LaScAgAl (F-43m) was studied in r²SCAN, where its absorption of a small sphere in water (400 to 700 nm) equals 16 μm²/μm³ and its absorption of a small sphere in water (700 to 1350 nm) equals 6.4 μm²/μm³.
Within r²SCAN, Cu5SnP (P4/mmm) is found to have a mean Bader basin volume (Cu) of 12.5 Å³, a mean Bader basin volume (Sn) of 18.6 Å³ and a mean Bader basin volume (P) of 15.7 Å³.